## NaAg2PO4 (space group I-42m)
r²SCAN shifted to the HSE06 gap results
refractive index at 589 nm (across c): 1.84
refractive index at 589 nm (along c): 1.87

## C8H12Br2O4 (space group P21/c)
r²SCAN+rVV10 shifted to the HSE06 gap results
refractive index at 589 nm (at 34° from a): 1.62
refractive index at 589 nm (at 35° from c): 1.65
refractive index at 589 nm (along b): 1.73

## CsTlI2 (space group P4/mmm)
r²SCAN+rVV10 shifted to the HSE06 gap results
refractive index at 589 nm (across c): 2.25
refractive index at 589 nm (along c): 2.24

## BaIn2ThCl8 (space group Pmmm)
r²SCAN+rVV10 shifted to the HSE06 gap results
refractive index at 589 nm (along a): 1.98
refractive index at 589 nm (along b): 2.05
refractive index at 589 nm (along c): 1.99

## dilead molybdate (space group C2/m)
r²SCAN shifted to the HSE06 gap results
refractive index at 589 nm (at 37° from a): 2.17
refractive index at 589 nm (along b): 2.20
refractive index at 589 nm (at 13° from c): 2.27
observed: refractive index = 2.18 (single crystal, at 633 nm)

## BiInSn2Se5 (space group Cmc21)
r²SCAN+rVV10 shifted to the HSE06 gap results
refractive index at 589 nm (along a): 5.59
refractive index at 589 nm (along b): 4.38
refractive index at 589 nm (along c): 5.42

## Cs3RbCr2Br9 (space group P-3m1)
r²SCAN+U+rVV10 shifted to the HSE06 gap results
refractive index at 589 nm (across c): 1.90
refractive index at 589 nm (along c): 1.85

## SrCaMnTiO6 (space group Pma2)
r²SCAN+U shifted to the HSE06 gap results
refractive index at 589 nm (along a): 2.64
refractive index at 589 nm (along b): 2.67
refractive index at 589 nm (along c): 2.50

## Pr3OsI3 (space group P21/m)
r²SCAN+rVV10 shifted to the HSE06 gap results
refractive index at 589 nm (at 42° from a): 2.62
refractive index at 589 nm (along b): 3.30
refractive index at 589 nm (at 38° from c): 3.63

## Sr2CdIrO6 (space group C2/m)
r²SCAN shifted to the HSE06 gap results
refractive index at 589 nm (at 17° from a): 2.67
refractive index at 589 nm (at 58° from b): 2.81
refractive index at 589 nm (at 34° from b): 3.07

## Mn2ZrWO8 (space group Cmmm)
r²SCAN+U shifted to the HSE06 gap results
refractive index at 589 nm (along a): 2.38
refractive index at 589 nm (along b): 2.17
refractive index at 589 nm (along c): 2.51

## Cs2Ag2PaTe4 (space group C222)
r²SCAN+rVV10 shifted to the HSE06 gap results
refractive index at 589 nm (along a): 2.49
refractive index at 589 nm (along b): 2.38
refractive index at 589 nm (along c): 2.49

## K3BiSc2Se6 (space group C2/m)
r²SCAN shifted to the HSE06 gap with spin–orbit coupling results
refractive index at 589 nm (perpendicular to the ab plane): 2.57
refractive index at 589 nm (along b): 2.97
refractive index at 589 nm (along a): 2.97

## lithium molybdate(IV) (space group C2/m)
r²SCAN+U shifted to the HSE06 gap results
refractive index at 589 nm (at 5° from c): 2.15
refractive index at 589 nm (nearly perpendicular to the bc plane): 2.43
refractive index at 589 nm (along b): 2.46

## Rb3ScPu2Te6 (space group C2/m)
r²SCAN+rVV10 shifted to the HSE06 gap results
refractive index at 589 nm (nearly perpendicular to the ab plane): 2.40
refractive index at 589 nm (along b): 2.78
refractive index at 589 nm (at 4° from a): 2.80

## Al2Te2O7 (space group C2/c)
r²SCAN shifted to the HSE06 gap results
refractive index at 589 nm (at 39° from c): 1.78
refractive index at 589 nm (along b): 1.90
refractive index at 589 nm (at 33° from a): 2.05